Simulation summary

Crystal, Symmetry, System, Functional, Result
BaCdBiF, P4/nmm, -, PET-MAD-S 1.6 (machine-learned potential), heat of formation -1.96 eV atom⁻¹
SbFeCTe, Pmn2_1, -, DFT-PBEsol, D(E) averaged from about 0.2 eV below to about 0.2 eV above EF 0.658 states/eV per atom; maximum site-projected spin moment 1.589 Bohr magnetons
MgLi, Pm-3m, using the MgAg cell parameters, DFT-PBEsol, bulk modulus K 41 GPa
RhNi2Cu, Cmmm, -, MACE-MPA-0 (machine-learned potential), G_VRH 89.89 GPa; Hill Young's modulus EH 233.9 GPa; Voigt-Reuss-Hill Poisson ratio ν_VRH 0.301; polycrystalline P-wave velocity 5.711 km s⁻¹; polycrystalline transverse sound velocity 3.048 km s⁻¹; ΘD (elastic) 440.6 K